Y<sub>2</sub>GeCl<sub>2</sub> in R-3m, neutral hydrogen in an interstitial position (H<sub>i</sub>), 35-atom cell, from the pure elements; HSE06+D3(BJ) (remark: doubtful: it includes the strain energy of another functional's geometry); defect formation enthalpy ΔH<sub>f</sub>: 0.35 eV